Simulation summary

1. FrP3O8 (P-3, trigonal): r2SCAN meta-GGA formation energy -2.2 eV/atom
2. rubidium manganese gold sulfide (RbMnAuS2) (Cmme, orthorhombic): r²SCAN+rVV10 nearest neighbours (Au–S) 2.33 Å, nearest neighbours (Mn–S) 2.42 Å, nearest neighbours (Rb–S) 3.37 Å
3. C6H12ClNO3 (P21, monoclinic): r²SCAN+rVV10 hole mass (at 5° from a) 7.5 m_e, hole mass (along b) 8.5 m_e, hole mass (at 5° from the normal to the ab plane) 20 m_e
4. Sc3Zr2N4 (R-3m): r2SCAN meta-GGA absorption of a small sphere in water (400 to 700 nm) 38 μm²/μm³, absorption of a small sphere in water (700 to 1350 nm) 5.9 μm²/μm³
5. Sr-Co-Zn compound SrCoZn (Imma, orthorhombic): r2SCAN meta-GGA width of hyperbolic range 0.00 eV, mean interband ε2 from 800 to 2500 nm 33
6. Ta-W compound Ta4W3 (I4/mmm, tetragonal): r2SCAN meta-GGA unscreened plasma energy of free electrons 6.91 eV, least unscreened plasma energy over polarisations 6.03 eV, sunlight absorbed by an opaque piece 37 %, daylight through a 10 nm film 22 %, mean interband ε2 from 800 to 2500 nm 22
7. Ni2V3W(PO4)6 (P1, triclinic): r²SCAN+U electrons per atom (filled shells, P 3p) 1.0, band centre from the valence band top (filled shells, P 3p) -7.05 eV, electrons per atom (filled shells, O 2p) 5.0, band centre from the valence band top (filled shells, O 2p) -4.90 eV
8. NH4OCN (P4/nmm, tetragonal): r²SCAN+rVV10 mean Bader basin volume (C) 6.8 Å³, mean Bader basin volume (H) 2.5 Å³, mean Bader basin volume (O) 17.8 Å³, mean Bader basin volume (N) 16.4 Å³
9. BaBiIO6 (P312, trigonal): r2SCAN meta-GGA hole mass (in the ab plane) 3.3 m_e, hole mass (along c) 8.9 m_e
10. LiCu3HfSe4 (P-43m): r2SCAN meta-GGA electron density of states mass 0.51 m_e, effective density of conduction states at 300 K 9.1e+18 per cm³, distance to the next conduction band 0.30 eV, hole mass 1.1 m_e, hole density of states mass 3.1 m_e, effective density of valence states at 300 K 1.4e+20 per cm³
11. Mg-Pt-Au compound Mg6PtAu2 (Immm, orthorhombic): r2SCAN meta-GGA states at Fermi level with spin-orbit coupling 0.41 per eV per atom
12. mercury palladium sulfide (HgPdS2) (C2/c, monoclinic): r²SCAN+rVV10 mean Bader charge (Hg) 0.53 e, mean Bader charge (Pd) 0.34 e, mean Bader charge (S) -0.44 e
13. Ta-Ni-Al compound Ta2Ni3Al (P63/mmc, hexagonal): r2SCAN meta-GGA field gradient Vzz (Ta) -3.83 ×10²¹ V/m², field gradient's asymmetry (Ta) 0.00, quadrupole coupling size (Ta) 294 MHz, highest NQR line (Ta) 63.0 MHz, field gradient Vzz (Ni) -1.54 ×10²¹ V/m², field gradient's asymmetry (Ni) 0.90
14. beryllium phosphide (BeP2) (C2/c, monoclinic): GW (G0W0 from r²SCAN) computed band gap 1.8 eV
15. GdYZr2Sb2 (I4mm): r²SCAN+rVV10 nearest neighbours (Zr–Zr) 3.01 Å, nearest neighbours (Zr–Sb) 3.05 Å, nearest neighbours (Y–Sb) 3.11 Å, nearest neighbours (Gd–Sb) 3.12 Å
16. Ca-Mg-Ag compound Ca3MgAg3 (C2/m, monoclinic): r2SCAN meta-GGA computed band gap 0.0 eV
17. CaB5O8(OH)·H2O (P21/c): HSE06 hybrid DFT computed band gap 7.3 eV
18. La4Si3 (I-43d): r2SCAN meta-GGA states at the Fermi level per eV per atom of its element (La 5d) 0.037, states at the Fermi level per eV per atom of its element (La 4f) 0.003, states at the Fermi level per eV per atom of its element (Si 3p) 0.011
19. Ti-V-Mo compound Ti4V3Mo4 (C2/m, monoclinic): r2SCAN meta-GGA mean Bader charge (Ti) 0.95 e, mean Bader charge (V) 0.31 e, mean Bader charge (Mo) -1.19 e
20. ordered BaTe0.5Se0.25S0.25 (P2/m, monoclinic): r²SCAN+rVV10 elastic constant (C11) 63.8 GPa, elastic constant (C12) 20.3 GPa, elastic constant (C13) 27.7 GPa, elastic constant (C22) 63.8 GPa, elastic constant (C23) 27.8 GPa, elastic constant (C33) 56.2 GPa
21. LiCaCeCl6 (P-31c): r²SCAN+U shifted to the HSE06 gap refractive index at 589 nm (across c) 1.67, refractive index at 589 nm (along c) 1.65
22. yttrium iridium silicide (YIr2Si) (I41/amd, tetragonal): r2SCAN meta-GGA formation energy -1.1 eV/atom
23. K2Zn2Si8O19 (C2, monoclinic): r2SCAN meta-GGA elastic constant (C44) 33.2 GPa, elastic constant (C55) 39.1 GPa, elastic constant (C66) 41.7 GPa, elastic constant (C15) -12.3 GPa, elastic constant (C25) 3.4 GPa, elastic constant (C35) -15.4 GPa
24. AuSb2P (Cm, monoclinic): r2SCAN meta-GGA electrons per atom (filled shells, P 3p) 3.6, band centre from the Fermi level (filled shells, P 3p) -3.78 eV